Q: What does PBEsol+D3(BJ) give for a two-dimensional structure of Bi1 Sb3 Se2 Te4 [Cm] (layer number N = 1)?
A: The EA is 4.4 eV.

Q: What does PBEsol give for As2 Ga1 In3 Sb2(010) [Cm] (film 6.6 angstroms in thickness)?
A: The EA is 4.6 eV.

Task: estimate the PBEsol+D3 result for Cs$_2$SnI$_6$ double perovskite(111) (film 13.3 angstroms in thickness).
Answer: EA 5.4 eV

Q: What does PBEsol give for a two-dimensional structure of Bi2 Ge1 Sb2 Sn1 Te8 (remark: doubtful)?
A: The EA is 4.4 eV.

Q: What does PBEsol give for Al2 N3 Sc1(10$\bar{1}$0) [P$\bar{3}$m1] (film 9.1 angstroms in thickness)?
A: The EA is 2.8 eV.

Task: estimate the LDA result for a two-dimensional structure of Br1 Cr1 S1 [Pmmn] (layer number N = 1).
Answer: EA 5.7 eV

Q: What does r2SCAN+SOC give for As1 Sb1 Sn1 Zn1(11$\bar{2}$0) [R3m] (film 4.3 angstroms in thickness)?
A: The EA is 4.3 eV.

Q: What does PBE give for Ca1 F2(111) [Fm$\bar{3}$m] (film 15.7 angstroms in thickness)?
A: The EA is 1.4 eV.